r2SCAN+rVV10 predicts that CuScInS4 (space group Imma) has an incompressibility of 82 GPa.
In the lab, Bi2Ti2O7 (pyrochlore, Fd-3m) shows a band gap of 2.8 eV (approximate). r2SCANh gives Bi2Ti2O7 (space group Cc) a calculated band gap of 3.70 eV.